{"compound": "I41/amd ScVO4(101) on F-43m GaAs(110)", "method": "r2SCAN+rVV10", "ideal work of separation (W_sep) [J m-2]": 0.42, "shortest distance across the interface [Å]": 2.05, "interface dipole Δ [eV]": -0.91}
{"compound": "In₀.₈₇₅Al₀.₁₂₅As₀.₃₁₂₅P₀.₆₈₇₅/In₀.₆₈₇₅Ga₀.₃₁₂₅As₀.₅P₀.₅ heterojunction grown on InP(001)", "method": "HSE06 + SOC", "CBO (In₀.₆₈₇₅Ga₀.₃₁₂₅As₀.₅P₀.₅ relative to In₀.₈₇₅Al₀.₁₂₅As₀.₃₁₂₅P₀.₆₈₇₅) [eV]": -0.187, "VBO (In₀.₈₇₅Al₀.₁₂₅As₀.₃₁₂₅P₀.₆₈₇₅ relative to In₀.₆₈₇₅Ga₀.₃₁₂₅As₀.₅P₀.₅) [eV]": -0.155, "computed bandgap of In₀.₈₇₅Al₀.₁₂₅As₀.₃₁₂₅P₀.₆₈₇₅ [eV]": 1.287, "computed bandgap of In₀.₆₈₇₅Ga₀.₃₁₂₅As₀.₅P₀.₅ [eV]": 0.945}
{"compound": "Li₃As (0001)/hexagonal CdSe (0001)A heterointerface", "method": "r2SCAN+rVV10 with HSE06 band edges", "VBO (Li₃As relative to CdSe) [eV]": 1.16, "CBO (Li₃As relative to CdSe) [eV]": 0.78}
{"compound": "Imm2 Cu2GeTe3(010) on Fm-3m YSe(100)", "method": "r2SCAN+rVV10", "ideal work of separation (W_sep) [J m-2]": 0.86, "shortest distance across the interface [Å]": 3.00, "contact potential difference Φ(Cu₂GeTe₃) − Φ(YSe) [eV]": 1.94}